First-principles data

r2SCAN meta-GGA predicts that the bcc Mo(001)/Mo(001) interface with 45.3 × 10¹⁴ O atoms/cm² between the two sides (listed from the bottom up, close-packed rows parallel) (remark: an idealized interface; a lower electronic state may exist; a lower structure may exist) has a ⟨q_Bader⟩ of interlayer O of -1.12 e and a nearest-neighbour O–Mo spacing (minimum) of 1.87 Å.